Computed values

## Hg3PbS4 in Pm-3m
PBE results
remark: doubtful: it includes the strain energy of another functional's geometry
ΔE_mix vs. Fm-3m PbS and Fm-3m HgS: 10.22 meV per atom